DFT results

beta-Ga2O3 in C2/m, S on O's site, charge 0, at a 3-fold site of O, Cs symmetry by RPBE at r²SCAN's lattice → d_min(S–Ga) at the defect 2.185 Å